Computed values

When RuCa2Na3O6 (space group C2/m) is calculated with r2SCAN meta-GGA, the formation energy from the elements is -2.15 eV/atom. When AgNiSO4F (space group P-1) is calculated with r²SCAN+U, the Néel temperature is 20 K, the MFA critical temperature T_c is 44 K, the Weiss temperature is -39 K, the magnon bandwidth is 12 meV, the maximum magnon velocity is 5.7 km/s and the smallest spin wave velocity is 1.6 km/s. When SnRuFeNb (space group F-43m) is calculated with r2SCAN meta-GGA, the number of 4d electrons per niobium atom in filled states is 4.2, the band center ε_4d − E_F of occupied Nb states is -2.94 eV, the number of 3d electrons per iron atom in filled states is 6.9, the band center ε_3d − E_F of occupied Fe states is -2.20 eV, the number of 4d electrons per ruthenium atom in filled states is 7.5 and the band center ε_4d − E_F of occupied Ru states is -2.74 eV. We ran r2SCAN meta-GGA on SnAgEr (space group P63mc) and found that its closest Ag–Sn contact distance is 2.79 Å and its closest Er–Ag contact distance is 3.01 Å. We ran r2SCAN meta-GGA on Sr2Pt4CuAl3 (space group P-4m2) and found that its formation energy from the elements is -0.93 eV/atom. When Ba3SrAg2 (space group C2/m) is calculated with r2SCAN meta-GGA, the d_NN(Ag–Ag) is 2.94 Å, the closest Sr–Ag contact distance is 3.38 Å and the closest Ba–Ag contact distance is 3.40 Å. When Ta2ScBa3O9 (space group P-3m1) is calculated with r2SCAN meta-GGA, the ε′(633 nm) is 2.2 and the optical dielectric constant (imaginary part, 633 nm) is 0.81. When PtTl2Na2O6 (space group C2/m) is calculated with r2SCAN meta-GGA, the formation energy from the elements is -1.08 eV/atom. When Y3MgRhPt2Zn2 (space group Amm2) is calculated with r2SCAN meta-GGA, the electric field gradient V_zz at Mg is -0.96 ×10²¹ V/m², the η_Q(Mg) is 0.35, the abs(C_Q) for Mg is 4.64 MHz, the maximum magnesium nuclear quadrupole resonance (NQR) frequency is 1.36 MHz, the electric field gradient V_zz at Rh is -9.34 ×10²¹ V/m² and the η_Q(Rh) is 0.82. We ran r2SCAN meta-GGA on Ce5NiPb3 (space group P63/mcm) and found that its volume per atom is 30.4 Å3/atom. We ran r2SCAN meta-GGA on AgFe2Ti3 (space group P4/mmm) and found that its wavelength at the reflectance minimum is 430 nm and its reflectivity at the bottom of the spectral dip is 48 %. We ran r²SCAN+rVV10 on PtCOI2 (space group C2/c) and found that its number of 5d electrons per platinum atom in filled states is 8.7, its normalized first moment of the occupied Pt 5d projected density of states about the VBM is -2.97 eV, its number of 2p electrons per carbon atom in filled states is 2.1, its normalized first moment of the occupied C 2p projected density of states about the VBM is -7.03 eV, its number of 2p electrons per oxygen atom in filled states is 4.3 and its normalized first moment of the occupied O 2p projected density of states about the VBM is -6.79 eV.